DFT results

| formula | symmetry | theory | monolayer IP [eV] | electron affinity of the monolayer [eV] | monolayer thickness t (top to bottom atomic plane) [angstrom] | stacking period per layer in the parent crystal [angstrom] | shortest interlayer contact [angstrom] |
|---|---|---|---|---|---|---|---|
| AuAlTe | No. 12 | r2SCAN+rVV10 | 4.52 | 3.78 | 4.53 | 6.01 | 3.64 |